First-principles data

When the reaction Cl* + H* → HCl(g) (recombinative desorption) at facing atoms of two dimer rows (Ge-Cl and Ge-H) on H/Ge(001)-(2×1), H-covered everywhere but the reaction site (2.56 nm² simulation cell) is calculated with RPBE//r2SCAN+rVV10 (remark: r2SCAN+rVV10 missed its lab check on barriers; a spin crossing wasn't calculated; a state with two lone dangling bonds may have a lower, spin-polarized form; no saddle was found), the Ea is 1.89 eV.

We ran HISS on Mg on Hf's site next to interstitial H in HfZrO4 in Pc (net spin 1 μB at charge -2 and 0 μB at charge -3) (remark: one charge is never the lowest (negative U); the pair isn't bound at some charges; such values missed their lab check) and found that its vertical absorption energy for exciting an electron from the defect at charge -3 to the conduction band is 5.21 eV.

When a defect pair of a Ga vacancy defect and a substitutional Si impurity at the Ga site (Vac_Ga–Si_Ga) in zinc-blende gallium phosphide in F-43m (charge -1, spin 1/2, about C1 symmetry, nucleus: P with 4 Ga at 2.36 to 2.38 Å, 3.84 Å from the atom with the most spin, the higher in isotropic coupling's size of 2 such) is calculated with DD-PBE0 on HSE06 geometries (remark: the isotropic part lacks core polarization), the isotropic ³¹P hyperfine coupling constant is 34.1 MHz and the anisotropic part of the ³¹P hyperfine tensor, (A∥ − a_iso)/2 is 15.2 MHz.

When an interstitial Cu atom (Cu_i) in rhombohedral bismuth selenide (under the most favourable growth conditions for the dopant, Δμ_Cu = 0 eV relative to the elemental phase) is calculated with r2SCAN+rVV10 with HSE06 band edges + a hydrogenic model with r2SCAN's band mass (remark: a lower state may be missing; not checked against measurements), the formation energy in the 0 charge state with the Fermi level at the valence band maximum is 0.59 eV.

When a single Bi adatom on Si(111):CH3 with every top Si atom bearing one CH3 (prior to any reaction with the substrate) is calculated with rev-vdW-DF2 (remark: the same calculation in r2SCAN+rVV10 missed its lab check), the adatom binding energy Eb, free-atom reference (positive = bound) is 0.16 eV.

When Mg/Zr co-substituted GaN in the layered hexagonal phase, kept flat, with cation-site fractions of 16.7% and 16.7%, respectively (pinned to the wurtzite polymorph's (0001) surface mesh, biaxial in-plane strain of 0%, cation disorder from a single Ga32Mg8Zr8N48 SQS) is calculated with GGA-PBEsol (remark: not checked against measurements), the lattice parameter a is 3.290 Å and the cell parameter c is 4.896 Å.

When an O atom (bonded to 3 Ga; 3.68 Å from the defect) at interstitial H (charge -1; as H on metal; nearest metals Ga at 1.6 Å, Ga at 2.5 Å, Ga at 3.0 Å, Ga at 3.2 Å and Ga at 3.3 Å) in amorphous Ga2O3 (a-Ga2O3) is calculated with r²SCAN (remark: such values missed their lab check; a learned potential made the glass; usually not the lowest form at this charge; includes a lasting rearrangement of the glass), the ¹⁷O quadrupole coupling C_Q (eQV_zz/h) is 4.14 MHz and the EFG asymmetry parameter η is 0.22.

When a substitutional Cu impurity at the Au site (Cu_Au) in purple plague (AuAl2) in Fm-3m (rich limits from the elemental reference phases or the onset of spontaneous vacancy formation, neglecting secondary compound phases) is calculated with r²SCAN (remark: not checked against measurements), the heat of solution of bulk copper at the Au-rich limit is 0.91 eV and the heat of solution of bulk copper at the Al-rich limit is -0.55 eV.

We ran r²SCAN on titanium disilicide (TiSi2) in Fddd (C54-type, lattice parameters ordered b < a < c, equal triaxial tension) (remark: past the first instability in r2SCAN) and found that its engineering volume strain εV at a direction-averaged linear strain of 9% is 29.4 %.

We ran GGA-PBEsol on perovskite BaZrO3 with 2 interstitial H and 1 Ba vacancy in 8 formula units (lowest arrangement found, stress-free, space group Pmm2, pseudocubic axes a ≤ b ≤ c) (remark: not checked against measurements; includes local shifts around the defects) and found that its average polar displacement of Zr along a is 0.000 Å, its average Zr polar off-centering along b is 0.063 Å, its average c-axis polar displacement of zirconium atoms is 0.000 Å and its polarization estimated from nominal ionic charges is 8.4 μC cm⁻².

We ran ωB97M-V//r2SCAN+rVV10 with a CCSD(T) cluster correction on the etch step (*CH2)2(*O)SiF + HF(g) + NH3(g) → (*CH2)(*O)SiF2 + *CH3 + NH3(g) (HF breaking the Si-C back bond, with NH3 as the proton's relay; CH2 in place of two of the site's O neighbours) on OH-covered SiO2 (101) surface (α-cristobalite model) with 4.9 (Si-O)3Si-OH groups per nm² (in-plane supercell area: 1.63 nm2) (remark: not checked against measurements; a proton is already shared or passed in the adsorbed state) and found that its E_coads of both molecules before reaction (negative if bound) is -1.30 eV.

We ran RPBE//r2SCAN+rVV10 on the reaction 1/2 Br2(g) → Br(surface) on Rh(111) surface carrying 16.1 adsorbed bromine atoms per nm², with no termination before adsorption (in-plane supercell area: 0.75 nm2) (remark: r2SCAN+rVV10 missed its lab check; a rebuilt layer, which a real surface needn't reach; r2SCAN+rVV10's magnetism here may be an artefact) and found that its coverage-averaged reaction energy, 0 → this coverage is -0.57 eV and its average ΔE of reaction over the coverage range from 12.1 per nm² to the present coverage is -0.19 eV.